Formula & Space group & Case & Method & Average outward displacement of the defect's nearest neighbors [angstrom] & Displacement d$_{max}$ of the most displaced host atom [angstrom] \\
\hline
tetragonal AlFe$_2$Mo & I4/mmm & neutral aluminum vacancy (V$_\text{Al}$), 32 atoms/cell & r2SCAN & -0.075 & 0.075 \\
rhombohedral BiSnSbTe$_4$ & R3m & neutral antimony-on-tellurium antisite defect (Sb$_\text{Te}$) (next to 3 Sb and 3 Sn), 28 atoms/cell & rev-vdW-DF2 & -0.068 & 0.096 \\